{"compound": "HfCl4 adsorbed on bare GaSb(110)", "system": "coverage 0.63 per nm², intact", "method": "r²SCAN+rVV10", "shortest Hf_ads–Sb_surf bond distance [Å]": 3.16, "largest-magnitude change in Hf-Cl bond length on adsorption (signed) [Å]": 0.084}